Calculated properties

We ran B3LYP-D4/C-PCM on the intermediate in the aqueous cleavage of the Ge-Ge bond of GeH2(GeH3)-GeH3 (a cluster model of germanium) by OH⁻ (2 further explicit waters, etchant at 1 mol/L, direct path with no adduct; at this point: with the bond broken and a new group on the center) and found that its interatomic distance r(Ge-Ge) for the bond to the departing group is 4.123 Å, its new Ge–O bond length is 1.839 Å and its angle between the newly formed bond and the leaving-group bond is 55 deg. When the second intermediate in the aqueous cleavage of the Ge-Ge bond of GeH2(GeH3)-GeH3 (a cluster model of germanium) by F⁻ (4 further explicit waters, etchant at 1 mol/L, direct path with no adduct; at this point: with the bond broken and a new group on the center) is calculated with B3LYP-D4/C-PCM, the interatomic distance r(Ge-Ge) for the bond to the departing group is 4.628 Å.